Task: estimate the DFT-r2SCAN result for TaNb2W8(0 0 1) (C2/m, #12) (thickness t = 20.6 Å).
Answer: theoretical band gap 0.00 eV

Q: What does DFT-HSE06 give for Cs2Ge3Te5(0 1 0) (C2/m, #12) (thickness t = 4.3 Å)?
A: The electron affinity is 3.47 eV.